Computed values

cobalt telluride Co₃Te₈ (R-3) / r2SCAN+rVV10 / shear modulus: 48 GPa / Young's modulus: 115 GPa
tantalum aluminum antimonide Ta₅AlSb₂ (I4/mcm) / PBEsol / shear modulus: 100 GPa / Young's modulus: 255 GPa
GaGeAsTe (R3m) / r2SCAN+rVV10 / shear modulus: 22 GPa / Young's modulus: 53 GPa
BaSrCrWO6 (F-43m) / r2SCAN / shear modulus: 106 GPa / Young's modulus: 266 GPa
Sc3N2 (P-3m1) / r2SCAN+D4 / shear modulus: 81 GPa / Young's modulus: 202 GPa
osmium beryllium silicide OsBeSi (Fdd2) / r2SCAN / shear modulus: 169 GPa / Young's modulus: 416 GPa
ilmenite-type NiMnO3 (R-3) / r2SCAN+U / shear modulus: 109 GPa / Young's modulus: 277 GPa
sodium nickel oxide Na₅NiO₄ (Pbca) / r2SCAN+U / shear modulus: 29 GPa / Young's modulus: 74 GPa
Sc-Ir-Al compound Sc₃Ir₄Al (P4/mmm) / PBEsol / shear modulus: 91 GPa / Young's modulus: 237 GPa
SrY₂B₁₅H₂ (I4/mmm) / r2SCAN / shear modulus: 75 GPa / Young's modulus: 187 GPa
Fe-Pd compound FePd (P4/nmm) / r2SCAN / shear modulus: 50 GPa / Young's modulus: 137 GPa
Ge₂V₂O₇ (C2/c) / r2SCAN+U / shear modulus: 44 GPa / Young's modulus: 116 GPa
Pb₇Mn₂Si₆O₂₁ (P-1) / r2SCAN / shear modulus: 32 GPa / Young's modulus: 80 GPa
Sc-Pt-Al compound ScPtAl (Pnma) / r2SCAN / shear modulus: 37 GPa / Young's modulus: 101 GPa
ordered CuGaSe₁.₅S₀.₅ (C2) / r2SCAN / shear modulus: 34 GPa / Young's modulus: 88 GPa
Ac2InN3 (Pnma) / r2SCAN / shear modulus: 57 GPa / Young's modulus: 146 GPa